{"compound": "CsNi12Be8CdAs4", "space_group": "Pmmm, #47", "method": "r2SCAN", "K_0 [GPa]": 85}
{"compound": "UReB4", "space_group": "Pmmm, #47", "method": "r2SCAN", "K_0 [GPa]": 224}